DFT results

crystal; space group; case; functional; E_form [eV atom⁻¹]; observed
Ho2Ir7; No. 166; -; DFT (PBE); -0.49; -
SrIrGe3; No. 107; -; r2SCAN meta-GGA; -0.58; -
Na2FeTeO6; No. 2; -; DFT (PBE); -1.24; -
CuCrO(PO4); No. 15; -; r2SCAN meta-GGA; -2.01; -
CsMnCl3; No. 221; -; DFT (PBE); -1.51; CsMnCl3 (CsMnCl3-I, rhombohedral, R-3m): formation enthalpy = -228.8 kcal/mol (298 K, solution calorimetry)
Ba2MnCl6; No. 148; -; r²SCAN+U; -2.46; -
rutile CoF2; -; -; r²SCAN+U; -2.36; formation enthalpy = -157 kcal/mol (298 K)
RbCo2H6; No. 227; -; r2SCAN meta-GGA; -0.07; -
LuNi2RhB2; No. 74; -; r2SCAN meta-GGA; -0.65; -
Mg5Ni3Ga2; Cmcm; no spin; r2SCAN meta-GGA; -0.14; -
InPaO4; No. 15; -; r²SCAN+rVV10; -3.07; -
Zr(OH)2S; No. 99; -; r²SCAN+rVV10; -1.75; -
TaV2PN; No. 63; -; r2SCAN meta-GGA; -0.98; -
RbVF6; No. 166; -; r²SCAN+rVV10; -3.13; -
Li4AgFeCl8; No. 12; -; r²SCAN+U; -1.52; -
Y2Ni2Al; Immm; -; r²SCAN+rVV10; -0.51; -